Computed values

formula  space group  case  functional  remark  result
NaHgSe  C2/m  (010) surface, 8.0 Å film  GW (G0W0@r2SCAN)  -  calculated band gap Eg 3.73 eV
(100) orthorhombic GdF₃ surface  #62  9.8 Å thick layer  N12  doubtful: it includes the strain energy of another functional's geometry  γ_surf 0.87 J/m²
(11-20) rhombohedral Ru₂PtAg surface  #160  6.8 Å thick layer  DFT (r2SCAN)  -  workfunction 4.48 eV
Pt2In3  P-3m1  Au substituting for Pt, 1 in 18  DFT (PBEsol)  -  electronic density of states near the Fermi level (within about 0.4 eV) 0.235 states/eV per atom